DFT results

## In7Te10 [R32]
an optimally tuned hybrid (PBE-based) results
tuned SR EXX fraction: 31.7 %
mean-square spread of the Wannier orbital chosen for optimal tuning: 3.12 Å²

## Ti6InBi [Amm2]
GGA-PBEsol results
average volume per atom: 17.8 Å^3/atom

## TbAl2Ge2 [P-3m1], (0001) facet
r²SCAN+rVV10 results
WF: 4.17 eV

## La3Bi2Se [P-3m1]
GGA-PBEsol results
average volume per atom: 32.5 Å^3/atom

## Al4C2SeS [I-4]
AMSET without the carriers' screening of phonons (r²SCAN's bands fitted to HSE06's, with spin-orbit coupling) results
relative contribution of polar optical phonons to hole scattering in the pure crystal at 900 K: 91 %
thermoelectric power factor (PF) anisotropy ratio, best/worst axis, with hole doping optimized for the best axis (AMSET, T = 900 K): 1.0
AMSET best-axis power factor S²σ at optimal hole doping at 900 K: 27.3 μW/(cm K²)
σ (p = 10¹⁹ cm⁻³, 900 K, AMSET): 10 S/cm
μh (p = 10¹⁹ cm⁻³, 900 K, AMSET): 6 cm2/V·s

## LaScSi3 [Cmcm]
r²SCAN results
average volume per atom: 20.2 Å^3/atom

## Ho2C2Te [C2/c]
HSE results
average volume per atom: 19.6 Å^3/atom

## MnAu8 [I4/mmm]
r²SCAN+rVV10 results
maximum local magnetic moment: 4.35 μ_B
saturation magnetization: 0.00 T
absolute value of the spin polarization at EF: 0.00 %
energy of the lowest non-ferromagnetic order relative to the ferromagnetic state: -22 meV per magnetic atom